Compound  System  Method  Remark  O K-edge XANES onset energy at σ = 0.25 Mb [eV]  Normalized first moment of the O K-edge XAS spectrum over 528–548 eV [eV]  X-ray absorption peak energy E$_{p}$ (O K edge, 1st of 2 peaks) [eV]  Energy of the 2nd of 2 peaks in the O K-edge XANES [eV]
amorphous InGaZnO$_{4}$ (a-InGaZnO$_{4}$)  O atom (of a hydroxyl; neighbours Ga at 2.11 Å (which has 5 O), Zn at 2.11 Å (6 O), In at 2.19 Å (5 O); H at 0.969 Å; 0.97 Å from the defect) at interstitial H (charge +1; as a hydroxyl; nearest metals Ga at 2.6 Å, In at 2.6 Å, Zn at 2.6 Å, Zn at 2.9 Å and Ga at 3.2 Å), broadening of 1 eV, energy axis shifted so the ZnO peak matches experiment  r2SCAN with half a core hole  such values missed their lab check; a learned potential made the glass; includes a lasting rearrangement of the glass  533.94  540.25  536.8  541.7